Calculated properties

TASK run on In2AlGaP3As [Cm], under biaxial strain of -0.5% in the (010) plane finished: theoretical bandgap = 1.97 eV
DFT (r2SCAN) run on BaCaSbH [P-6m2] finished: highest zone-center phonon frequency of the computed cell = 789.5 1/cm
PBEsol+D3 run on Rb2CsKAg4Te4 [C2/m] finished: harmonic mean of the directional hole effective masses = 0.156 m₀
EAM (force field) run on TiTa4Mo [C2/m], uniaxial strain ∥ [100]: +1.5% finished: lowest ω_opt(Γ) (< 0 if imaginary) = 81.13 1/cm
hybrid DFT (HSE06) run on LuCuCd [P6_3/mmc] finished: bulk modulus = 68 GPa
r2SCAN+D3(BJ) run on Hf2VS2Se3Te [Cm] finished: theoretical bandgap = 0.00 eV
PET-OMAD-S+D3(BJ) (machine-learned potential) run on Cu2InAlTe4 [I-42m] finished: bulk modulus = 58 GPa
SevenNet-0 (machine-learned potential) run on Ti2PtPdCu2Al2 [P-4m2] (remark: doubtful: it relaxed to a cell whose proportions differ from the given one's by over 8%) finished: single-crystal elastic constant C11 = 185.1 GPa, single-crystal elastic constant C12 = 119.7 GPa, single-crystal elastic constant C13 = 152.2 GPa, single-crystal elastic constant C33 = 179.1 GPa, single-crystal elastic constant C44 = 34.49 GPa
BEEF-vdW run on CsAgH3 [I4/mmm] finished: electron band mass = 1.11 m₀
r2SCAN+SOC run on Cd3Zn3Se5Te [P3m1] (remark: doubtful: it includes the strain energy of another functional's geometry) finished: heat of formation = -0.73 eV per atom
rev-vdW-DF2 run on YTaAl4 [F-43m] finished: theoretical bandgap = 0.00 eV
DFT (r2SCAN) run on NaRhSe2 [R-3m] finished: harmonic mean of the directional hole effective masses = 1.643 m₀